DFT results

Zr$_4$Ta$_4$TeSe$_3$ (space group I4mm) was studied in rVV10, where its E$_{form}$ equals -0.67 eV/atom.